formula & space group & case & functional & remark & result \\
\hline
Pd$_6$Si$_2$Ge & P$\bar{6}$, hexagonal & - & AM05 & - & N(E) within ~0.4 eV of E$_F$ 0.213 states/eV per atom; enthalpy of mixing ΔH$_{mix}$ from the P31m end members Pd$_2$Si and Pd$_2$Ge -14.19 meV/atom \\
ordered Ta$_{0.5}$Nb$_{0.5}$N (11$\bar{2}$0) surface & P$\bar{6}$m2, hexagonal & 8.9 Å thick film & r2SCAN+SOC & - & work function Φ 4.00 eV \\
Sn$_2$RhVTe$_6$ & - & free-standing 2D crystal & r²SCAN & - & largest local spin magnetic moment μ$_{spin}$ 1.897 μ_B \\
rutile TiO$_2$ & P4$_2$/mnm, tetragonal & neutral V$_{O}$, -1% biaxial strain in the (001) plane, 48-atom supercell & GGA-PBEsol & doubtful: the moment doesn't fit the electron count, so bands are partly filled on this k-mesh & M$_{tot}$ per cell 1.317 μ_B; largest local spin magnetic moment μ$_{spin}$ 0.180 μ_B \\
ZrNbC$_2$ & R$\bar{3}$m, rhombohedral & neutral C$_{i}$, 28-site supercell, all Δμ = 0 relative to the elemental phases & LAK & doubtful: it includes the strain energy of another functional's geometry & defect formation enthalpy ΔH$_f$ 4.53 eV \\
ordered NbAs$_{0.5}$P$_{0.5}$ (100) surface & Imm2, orthorhombic & 6.8 Å thick film & GGA-PBE & - & ⟨d$_{NN}$⟩ 2.487 Å; slab thickness between the outermost nuclei 5.332 Å; shortest interatomic distance 2.384 Å \\
half-Heusler MgCuSn (110) surface & - & 10.9 Å thick film & GGA-PBEsol & - & ⟨d$_{NN}$⟩ 2.631 Å; slab thickness between the outermost nuclei 8.785 Å; shortest interatomic distance 2.587 Å \\
HfMoN$_2$ & P$\bar{6}$m2, hexagonal & neutral V$_{N}$ (next to 3 Hf and 2 Mo), 32-site supercell, all Δμ = 0 relative to the elemental phases & GGA-PBEsol & - & defect formation enthalpy ΔH$_f$ 2.02 eV \\